Calculated properties

Within LAK on r²SCAN geometries, an O atom (bonded to 1 In and 3 Zn; 3.86 Å from the defect) at an O vacancy holding one H (charge +1; as H on metal; the missing O was bonded to 1 Ga and 3 Zn; nearest metals Ga at 1.9 Å, Zn at 2.1 Å, Zn at 2.7 Å, Zn at 3.3 Å and Zn at 3.4 Å) in underdense amorphous InGaZnO₄ of density 5.53 g/cm³ (remark: such values missed their lab check; a learned potential made the glass; the sign means little, as η is near 1) is found to have a NQCC C_Q for ¹⁷O of -2.96 MHz.